Calculated properties

According to GGA-PBEsol, Sn2Ca3SrO8 (Amm2, #38) (remark: doubtful: the cell and its end members may not have kept one structure) has a mixing enthalpy with respect to I4/mmm Sr2SnO4 and I4/mmm Ca2SnO4 of 6.669 meV atom⁻¹.